Simulation summary

compound, system, functional, remark, result
α-cristobalite SiO₂(101) with single silanols (one OH per surface Si) at 4.9 per nm², "reaction O-SiH2Me* + O3 → O-SiH2(OOOMe)* (oxidant's insertion; following O-H* + SiH3Me → O-SiH2Me* + H2; the grafted Si is bonded to one O of the surface), surface cell area 1.63 nm²", ωB97M-V//r2SCAN+rVV10, not checked against measurements; a lower path may exist; one determinant describes ozone poorly, "transition-state energy relative to the adsorbed state 1.25 eV; apparent barrier referenced to separated reactants 0.96 eV; reverse barrier 4.23 eV; overall barrier height, largest energy difference between any state and a later, higher one 1.25 eV"
clean Ge(001)-(2×1), "reaction Si4H10(g) → Si2H5* + Si2H5* (dissociative adsorption; the two halves go to facing atoms of two dimer rows) at whichever two nearby dimer atoms give the lowest path (bare Ge and bare Ge), surface cell area 2.56 nm²", HSE06-D3(BJ)//r2SCAN+rVV10, r2SCAN+rVV10 missed its lab check on barriers; a lower path may exist, "transition-state energy relative to the adsorbed state 1.07 eV; apparent barrier referenced to separated reactants -0.20 eV; reverse barrier 1.85 eV; overall barrier height, largest energy difference between any state and a later, higher one 1.07 eV"
"Si(100)-(2×1), with one NH2 and one H on each dimer, and every NH2 on the same side of the row", "reaction N-H* + AlCl3 → N-AlCl2* + HCl (first ligand exchange), 1.18 nm² cell", rev-vdW-DF2//r2SCAN+rVV10, r2SCAN+rVV10 missed its lab check on barriers; the saddle may be that of another motion, "transition-state energy above the adsorbed reactants 0.90 eV; E(TS) − E(separated reactants) -1.10 eV; backward barrier from an intermediate 0.33 eV; overall E_a (max. rise from any state to a later state, incl. desorption) 1.25 eV"
β-Si₃N₄(0001) with NH₂ and NH coverages of 6.0 and 6.0 nm⁻², "etch step (*N)2(*NH)Si(OCH3) + HF(g) → (*N)2SiF(OCH3)···*NH2 (HF adding across the Si-N back bond (to *NH)), 1.50 nm² supercell", rev-vdW-DF2//r2SCAN+rVV10, r2SCAN+rVV10 missed its lab check on barriers, intrinsic activation barrier (referenced to the adsorbed reactants) 1.42 eV
anatase TiO₂(001) with a terminal hydroxyl coverage of 4.7 OH/nm², "reaction OH* + MeSO3H → O3SMe* + H2O (surface group's replacement), surface cell area 1.28 nm²", HSE06-D3(BJ)//r2SCAN+rVV10, not checked against measurements; a higher saddle may lie on the way; the saddle covers only a later part of the step, E_a from the start of the path 0.19 eV; apparent barrier referenced to separated reactants -1.16 eV; effective energy barrier including the desorption step (largest climb from any state to any later state) 0.81 eV
a-HfO₂ with 6.7 OH/nm², "etch step *Hf + *OH + HF(g) + HF(g) → *Hf-F + HF(g) + H2O(g) (HF turning OH into H2O, with a second HF as the proton's relay), surface unit cell of 1.19 nm²", r2SCAN+rVV10, not checked against measurements; no saddle was found; one patch of a glass that a learned potential made; the barrier from the intact adsorbed state is unknown, E_TS − E_IS 0.00 eV
Si₀.₅Ge₀.₅(100)(2×1) with two F per dimer (one on each atom), "etch step (*Ge)(*Si)(*SiF)GeF + HF(g) → (*Ge)(*SiF)GeF2 + *SiH (HF breaking the Ge-Si back bond), initial d(Ge–F) = 1.75 Å, d(Ge–Si) = 2.40 and 2.47 Å, d(Ge–Ge) = 2.44 Å at the reacting Ge, cleaved bond 2.40 Å, cell area 1.22 nm²", HSE06-D3(BJ)//r2SCAN+rVV10, r2SCAN+rVV10 missed its lab check on barriers; one random arrangement of the alloy, intrinsic activation barrier (referenced to the adsorbed reactants) 1.97 eV; ΔE‡ measured from the separated reactants 1.50 eV; reverse barrier 1.29 eV
adsorbate-free GaP(110), "etch step *GaCl2 + Cl2(g) → *GaCl2-Cl + Cl (on 1 P), where Cl is shared with Ga (Cl2 splitting its Cl-Cl bond; once the site has reacted with 2 Cl2), 1.25 nm² supercell", RPBE//r2SCAN+rVV10, not checked against measurements; a barrierless path may exist; a higher saddle may lie on the way; a lower path may exist; the molecule first splits at other atoms; the saddle covers only a later part of the step, reaction barrier relative to the initial structure of the pathway 0.31 eV; ΔE‡ measured from the separated reactants -2.16 eV